Calculated properties

r²SCAN+U gives Cl4CsU (C2/c, monoclinic) a first moment of the normalized cesium partial phonon density of states of 50 cm^-1, a first moment of the normalized uranium partial phonon density of states of 88 cm^-1 and a first moment of the normalized chlorine partial phonon density of states of 153 cm^-1.